Calculated properties

crystal	symmetry	method	arithmetic mean of the Voigt and Reuss shear moduli [GPa]	Young's modulus (Voigt–Reuss–Hill average) [GPa]	highest phonon frequency at q = 0 for the cell used in the calculation [cm⁻¹]	mixing energy relative to Ta2NbC3 and Ta2HfC3 in the I4/mmm structure [meV atom⁻¹]
Ta4HfNbC6	Cmmm	PET-OMat-S (machine-learned potential)	179.7	447.5	627.8	0.291